Compound  Space group  System  Theory  Result
beta-Si3N4  P63/m  As on N's site, 6h N site, charge +2, As relaxed off the site, like an interstitial beside a vacancy  r2SCAN  on-site spring constant k_min of arsenic in the most compliant direction 9.3 eV/Å²; middle eigenvalue of the on-site force-constant matrix of As 10.1 eV/Å²; As self-force constant along the stiffest principal axis 17.1 eV/Å²
GaP (gallium phosphide)  -  As(P), uncharged  PBEsol  isotropic on-site force constant of As 12.2 eV/Å²